formula	space group	case	functional	remark	result	experiment
Y2Sc2In2O	I4/mmm	substitutional tungsten on the scandium site, 25% W	SCAN	doubtful: the average over energy may be far from the value at the Fermi level itself, and can even change the other way	density of states within about 0.4 eV of the Fermi level 0.540 states/eV per atom	-
Zr4Zn3Al(110) surface	P4/mmm	4.3 Å film	HSE	doubtful: it includes the strain energy of another functional's geometry	surface energy 1.7 J/m2	-
Y3GaSi3	Imm2	-	r²SCAN	-	lattice constant a 3.888 Å; lattice constant b 4.243 Å; lattice constant c 17.81 Å; density 4.755 g/cm³; mean distance to the nearest neighbour 2.657 Å; shortest distance between two atoms 2.378 Å	-
BaPtBi3(010) surface	Pmn21	13.1 Å film	vdW-DF-C09	-	work function 2.9 eV	-
MgO2	Pa-3	substitutional nickel on the magnesium site, 1 in 16	r²SCAN	-	net spin moment of the cell 2 μB; largest spin moment on one atom 1.646 μB	-
MgPbS2	R-3m	-	N12	-	mean electron effective mass 0.32 m_e	-
CaZnIn	Pnma	substitutional cadmium on the indium site, 1 in 8	r²SCAN	-	lattice constant a 7.444 Å; lattice constant b 4.679 Å; lattice constant c 8.135 Å; mean distance from the doped site to its 10 nearest neighbours 3.112 Å; change in volume per atom -0.097 %	-
Ru2RhCoAl4(11-20) surface	R3m	6.2 Å film	HSE	-	calculated band gap 0.0 eV	-
La5Cu4Zn	P4/mmm	(110) surface, 5.1 Å film	GGA-PBEsol	-	work function 2.7 eV	-
AgBiSF2(100) surface	Cmcm	7.6 Å film	GGA-PBEsol	-	surface energy 0.3 J/m2	-
YMn2Al2C	P4/mmm	-	PBEsol+SOC	-	density of states within about 0.4 eV of the Fermi level 0.537 states/eV per atom; largest spin moment on one atom 1.171 μB; largest orbital moment on one atom, in size 0.012 μB	-
IrIn(100) surface	C2/m	12.0 Å film	HSE	doubtful: it includes the strain energy of another functional's geometry	surface energy 1.6 J/m2	-
Hf3Rh2In3	P31m	neutral hafnium on the rhodium site, 48-atom cell	rev-vdW-DF2	-	density of states within about 0.4 eV of the Fermi level 0.530 states/eV per atom	-
V5S8	C2/m	substitutional cadmium on the vanadium site (site 1 of 3), 1 in 10	GGA-PBEsol	-	lattice constant a 11.13 Å; lattice constant b 6.518 Å; lattice constant c 7.942 Å; mean distance from the doped site to its 6 nearest neighbours 2.573 Å; change in volume per atom 6.244 %	-
Ti4C3S	P63/mmc	substitutional fluorine on the carbon site (site 2 of 2), 5.56% F	LDA	-	density of states within about 0.4 eV of the Fermi level 0.344 states/eV per atom	-
body-centered cubic Au(311) surface	-	6.4 Å film	SevenNet-0 (machine-learned potential)	-	surface energy 0.7 J/m2	Au (fcc, Fm-3m): mean surface energy = 1.4 J/m²
Nb5BGe3	P63/mcm	substitutional antimony on the germanium site, 16.7% Sb	r2SCAN-L	-	density of states within about 0.4 eV of the Fermi level 0.542 states/eV per atom	-
Pd2Si(311) surface	Fm-3m	11.9 Å film	r²SCAN	-	mean distance to the nearest neighbour 2.403 Å; distance between the film's outermost nuclei 10.85 Å; shortest distance between two atoms 2.322 Å	-
oxide argyrodite Li6PO5Br	-	neutral lithium self-interstitial, 52-atom cell	GGA-PBEsol	doubtful	net spin moment of the cell 0.372 μB; largest spin moment on one atom 0.004 μB	-
Nb3Pd	Pm-3n	-	mBEEF	-	density of states within about 0.4 eV of the Fermi level 1.075 states/eV per atom	-
TaWMo2Se8	Imm2	Al substituting for Mo, 1 in 4	HSE06+D3(BJ)	doubtful: the cells may differ in a second way, such as a distortion that only some of them made, so their differences needn't come from the stated change	density of states within about 0.4 eV of the Fermi level 0.333 states/eV per atom	-
IrCoNi2Al4	I4mm	neutral nickel vacancy (14-fold site), 32-atom cell	r²SCAN	-	density of states within about 0.4 eV of the Fermi level 0.345 states/eV per atom; spin polarisation near the Fermi level -2.89 %; net spin moment of the cell 5.904 μB; largest spin moment on one atom 1.198 μB	-
V4C2PS	P-6m2	(11-20) surface, 7.6 Å film	GGA-PBEsol	-	surface energy 2.5 J/m2	-
Ra2LaOsO6(110) surface	Fm-3m	6.1 Å film	HSE	not the ground state; doubtful: it includes the strain energy of another functional's geometry	surface energy 1.1 J/m2	-